Hf2YN3 (10-12) surface (P-3m1) by r2SCAN => work function 1.77 eV
GaCo4Fe (310) surface (C2/m) by r2SCAN => work function 4.77 eV
SnNi3 (021) surface (Pmmn), spin-unpolarized by r2SCAN => work function 4.69 eV
tetragonal W5Si3 (211) surface by r2SCAN+rVV10 => work function 4.66 eV
ZnIr4Sc3 (111) surface (P4/mmm) by LDA => work function 4.40 eV
V3Si2O8 (10-2) surface (P21/c) by r2SCAN+rVV10 => work function 4.57 eV
SrPd2Pt3 (P6/mmm), (30-31) surface by r2SCAN => work function 4.24 eV
IrVHf (001) surface (Imma) by r2SCAN => work function 3.87 eV
TiScN2 (110) surface (P4/mmm) by r2SCAN => work function 2.41 eV
rock-salt TiC (100) surface by LDA => work function 4.88 eV; vs experiment: work function = 3.8 eV ((100) face)
AgZr4N2 (023) surface (Cmcm) by r2SCAN => work function 3.48 eV
Zr6Ni2N (C2/m), (203) surface, no spin by r2SCAN => work function 3.90 eV
Sc2Al (P63/mmc), (10-13) surface by r2SCAN => work function 3.45 eV
Ti5VRh6 (Immm), (121) surface by r2SCAN => work function 3.97 eV
Zr2PbO2 (001) surface (I4/mmm) by r2SCAN => work function 5.14 eV
CaNi3Al2 (Cmmm), (201) surface, no spin by r2SCAN => work function 3.99 eV
Pt2Ge5 (30-1) surface (C2/c) by r2SCAN => work function 4.52 eV
Hf3Zr6N (Cmc21), (100) surface by r2SCAN => work function 3.11 eV
Zr3InS (Cmcm), (130) surface by r2SCAN+rVV10 => work function 3.99 eV
Ta3SnS6 (0001) surface (P63/mcm) by r2SCAN+rVV10 => work function 4.25 eV
Y3C (Immm), (001) surface by vdW-DF3-opt2 => work function 3.22 eV
orthorhombic NiMo2B2 (011) surface, spin-unpolarized by r2SCAN => work function 4.57 eV
AuZr3S (023) surface (Cmcm) by r2SCAN+rVV10 => work function 3.98 eV
CePbN (001) surface (P4/nmm) by r2SCAN => work function 3.81 eV